Calculated properties

Formula & Symmetry & System & Functional & Result & measured \\
\hline
α-calcium pentafluoroaluminate & C2/c, monoclinic & - & r2SCAN meta-GGA & incompressibility 86 GPa & - \\
Ge3TeSe2 & Pnma & - & r2SCAN meta-GGA & magnetization M 0.00 μ_B/atom & - \\
BiCuBr$_4$ & I4$_1$/a, tetragonal & (211) face & r2SCAN meta-GGA & surface energy per unit area 0.07 J/m² & - \\
CsLiO & Cmce, orthorhombic & - & G₀W₀@r2SCAN & calculated fundamental band gap from G₀W₀ 4.45 eV & - \\
In6WO12 & R-3 & - & evGW0 & calculated electronic band gap 3.89 eV & - \\
TlV$_8$Se$_{14}$S$_2$ & P2/m, monoclinic & - & r2SCAN meta-GGA & shear modulus G 11 GPa; elastic modulus (E) 27 GPa & - \\
rhodium & Amm2, orthorhombic & - & GGA-PBEsol & calculated electronic band gap 0.00 eV & Rh (phase not stated): band gap = 0 eV (a metal, no gap) \\
Ca$_9$In$_2$O$_{12}$ & Cmcm, orthorhombic & - & r2SCAN meta-GGA & theoretical density 4.19 g/cm³; energy relative to competing phases 29 meV/atom; cohesion energy 5.41 eV/atom & - \\